Computed values

crystal	system	functional	distance from the Ag atom to its nearest neighbour, Te (charge +1) [Å]
rhombohedral antimony telluride	Ag interstitial defect (Ag_i)	HSE06	2.94